Simulation summary

## interstitial S at the asymmetric 70° grain boundary (10 -6 -4 1)/(8 -6 -2 -9) in hcp Ru, site ranked 3 of 76 from the most stable by a learned potential, 0.99 solute atoms per nm²
RPBE results
remark: not checked against measurements
energy change on moving the solute from its most stable site in bulk Ru to this site (negative if bound): -2.53 eV